Calculated properties

Crystal, Space group, Functional, Remark, Formation energy per atom [eV per atom]
copper selenophosphate (Cu₃PSe₄), "I-42m, No. 121", HSE06 hybrid DFT, -, -0.3
HgTlAs₃O₆, "R3, No. 146", r2SCAN meta-GGA, -, -1.0
La₂RuGaSb, "P4/mmm, No. 123", HSE06 hybrid DFT, doubtful: it includes the strain energy of another functional's geometry, -0.8
SnGe₈Si₃, "P3m1, No. 156", HSE06 hybrid DFT, -, 0.1
Ti4BO, P2/m, r2SCAN meta-GGA, -, -1.2
SrNi₂Si₂, "I4/mmm, No. 139", optB88-vdW, -, -0.6
SrCaIn₄O₈, "F-43m, No. 216", BLYP, doubtful: it includes the strain energy of another functional's geometry, -2.0
MgLiAgTiSe₄, "I-4, No. 82", PET-MAD-S 1.6 (machine-learned potential), -, -1.1
TlMgInCl₆, "P312, No. 149", PET-MAD-S 1.6 (machine-learned potential), -, -1.6
Sr₂GeSiN₄, "I-4, No. 82", r²SCAN+D3(BJ), -, -1.1
BaSnTe2, R-3m, DFT (PBEsol), -, -1.0
TaCoNiCu, "Pmmm, No. 47", RPA@r²SCAN, -, 0.0
BaNiSn₃, "I4mm, No. 107", r²SCAN+rVV10, -, -0.5
Na₂CdSbH, "P4/mmm, No. 123", PET-MAD-S 1.6 (machine-learned potential), -, -0.3
NbZrTa₂Si₂, "I4mm, No. 107", DFT (PBEsol), -, -0.6
La₂LuScO₆, "P2₁/c, No. 14", MACE-MPA-0+D3(BJ) (machine-learned potential), -, -3.8
Mg₄AuCu, "I422, No. 97", DFT-LDA, -, -0.3
NaLiTiTeO₆, "R3, No. 146", RPA@r²SCAN, -, -2.1
W₂Nb₂Si₇Ge, "I4mm, No. 107", r2SCAN meta-GGA, -, -0.3
PtNiB₂, "Pmn2₁, No. 31", PET-OMat-S (machine-learned potential), -, -0.1
Sr2ZnSbAs, Cmc21, r2SCAN meta-GGA, -, -1.1
RbAgO2, C2/c, r²SCAN+D3(BJ), -, -0.7
V₃Zn, "Pm-3n, No. 223", r2SCAN meta-GGA, -, 0.0
V4NbGe4, I4/m, DFT-LDA, doubtful: it includes the strain energy of another functional's geometry, 0.0